Computed values

According to r2SCAN, monoclinic Zn2CdPb4STe6 (space group Cm) (on the lattice of Zn2CdHg4STe6) has a hole effective mass (harmonic mean over directions) of 0.608 m_e. According to r2SCAN+D3(BJ), triclinic C10H4N2S2 (space group P-1) (-0.5% biaxial strain in the (010) plane) has a hole effective mass (harmonic mean over directions) of 1.796 m_e, an energy difference ΔE with respect to the unstrained lattice of 0.048 meV/atom and an avg. in-plane stress (+ = tension) of -0.096 GPa. According to r2SCAN+D3(BJ), orthorhombic TaW3S4Se4 (space group Imm2) (-0.8% biaxial strain in the (010) plane) has a lattice constant a of 3.247 angstrom, a unit-cell edge length b of 25.48 angstrom, a cell length c of 5.618 angstrom, a mass density of 8.408 g/cm^3, an average nearest-neighbor distance of 2.451 angstrom and a minimum first-shell coordination distance d_min of S of 2.403 angstrom. According to r2SCAN, monoclinic Li9Zn2 (space group C2/m) has a mass density of 1.675 g/cm^3, an average nearest-neighbor distance of 2.789 angstrom, a lattice constant a of 14.71 angstrom, a unit-cell edge length b of 4.200 angstrom, a cell length c of 6.445 angstrom and a ∠(a, c) of the conventional cell of 105.9 °. According to vdW-DF2, Zr2Sn3S6Se4 (space group P3m1) has a formation energy from the elements of -0.84 eV per atom. According to WC, tetragonal VCrFe (space group P4/nmm) has a magnetization M of 0.45 Bohr magnetons per atom. According to DD-RSH-CAM, triclinic C4H20B4Cl2N2O6 (space group P-1) (+0.8% uniaxial strain along [010]) has a computed smallest direct gap of 8.345 eV. According to r2SCAN, Hf11Ru (space group Immm) has a volume of 21.3 Å³/atom. According to HSEsol, trigonal HgSb2 (space group P-3m1) has a mean density of states in a window of roughly ±0.2 eV centred on EF of 0.275 states/eV per atom and a mean Fermi speed of 8.961 10⁵ m/s. According to r2SCAN, trigonal Cr6Al2O (space group P-3m1) has a formation energy from the elements of -0.04 eV per atom. At the HSE06 level, tetragonal Ag6GeSO8 (space group I41/amd) (-1% biaxial strain in the (001) plane) shows a computed bandgap energy of 0.82 eV. At the PET-MAD-S 1.6 (machine-learned potential) level, tetragonal YHfGe (space group I4/mmm) shows a VRH shear modulus G of 49.84 GPa, a Young's modulus (Voigt–Reuss–Hill average) of 123.6 GPa, a single-crystal elastic constant C11 of 123.3 GPa, a single-crystal elastic constant C12 of 62.53 GPa, a single-crystal elastic constant C13 of 47.65 GPa and a single-crystal elastic constant C33 of 151.0 GPa. At the rev-vdW-DF2 level, tetragonal YRu4Si6 (space group I-42m) shows a mean density of states in a window of roughly ±0.4 eV centred on EF of 0.372 states/eV per atom. At the rVV10 level, monoclinic CH4N2O (space group P21/c) shows a volume of 8.9 Å³/atom. According to GW (G0W0 from r2SCAN), triclinic SrAsP2 (space group P-1) (on the lattice of BaAsP2) has a computed bandgap energy of 1.37 eV. According to optPBE-vdW, rhombohedral ordered SnS0.4Se0.2Te0.4 (space group R-3m) (-0.8% biaxial strain in the (0001) plane) has a computed bandgap energy of 0.00 eV. According to PBEsol, orthorhombic VTiTaC3 (space group Imm2) has a mean density of states in a window of roughly ±0.2 eV centred on EF of 0.382 states/eV per atom. At the MACE-MPA-0 (machine-learned potential) level, rhombohedral AuInO2 (space group R-3m) shows a volume of 15.6 Å³/atom. At the r2SCAN level, Al7P6Sb (space group Cm) (-0.75% uniaxial strain along [010]) shows a lattice constant a of 13.06 angstrom, a unit-cell edge length b of 3.909 angstrom, a cell length c of 11.85 angstrom, a mass density of 2.740 g/cm^3, an average nearest-neighbor distance of 2.385 angstrom and a minimum first-shell coordination distance d_min of P of 2.354 angstrom. At the PBEsol level, tetragonal CaCu2O2 (space group I41/amd) shows a computed bandgap energy of 1.29 eV. According to AM05, orthorhombic Zr2TiCo2Si3 (space group Cmc21) has a computed bandgap energy of 0.00 eV. According to TPSS, orthorhombic Ca2SrCuO4 (space group Cmmm) has a computed bandgap energy of 0.00 eV. At the PBEsol level, monoclinic Ta5W3N6 (space group C2/m) shows a minimum optical phonon frequency ω_min at the Γ point (imaginary modes negative) of -91.35 cm⁻¹. At the PBEsol level, LaNd2SnO (space group P4/mmm) (-1% biaxial strain in the (001) plane) (remark: doubtful: the cells may be in different spin or electronic states, so their differences needn't come from the stated change) shows a mean density of states in a window of roughly ±0.2 eV centred on EF of 2.530 states/eV per atom, a spin polarization near the Fermi level of 83.28 %, a highest spin moment of any atom of 3.264 Bohr magnetons and an energy difference ΔE with respect to the unstrained lattice of -15.18 meV/atom. At the r2SCAN level, monoclinic Ca2HfBiO6 (space group P21/c) shows a mean density of states in a window of roughly ±0.4 eV centred on EF of 0.219 states/eV per atom. At the PBEsol level, LaRuPbSi (space group P21/m) (-1% uniaxial strain along [010]) shows a volume of 21.8 Å³/atom. According to r2SCAN, rhombohedral Zr5Si2C3 (space group R-3m) has a K0 of 168 GPa. According to PBEsol, cubic CsVCl6 (space group F-43m) has an effective mass of electrons of 2.25 m_e. According to PBEsol, monoclinic CoIn4Ni8 (space group C2/m) (on the lattice of CoPd4Ni8) has a magnetization M of 0.16 Bohr magnetons per atom. According to HSE06, trigonal Ti3SbO2 (space group P-3m1) (at 6 GPa) has a computed bandgap energy of 0.00 eV. According to SG4, orthorhombic BeZn3Se2Te2 (space group Pmm2) has a minimum optical phonon frequency ω_min at the Γ point (imaginary modes negative) of 49.15 cm⁻¹, an optical absorption threshold at 10 per micron of 2.514 eV, a power reflection coefficient at 589 nm of 28.47 %, an index of refraction n for 589 nm light of 3.278, an extinction coefficient at 589 nm of 0.165 and an index of refraction n for 193 nm light of 1.626. At the SevenNet-l3i5 (machine-learned potential) level, orthorhombic BeMn4Se3Te2 (space group Imm2) (remark: not the ground state) shows a minimum optical phonon frequency ω_min at the Γ point (imaginary modes negative) of 20.22 cm⁻¹.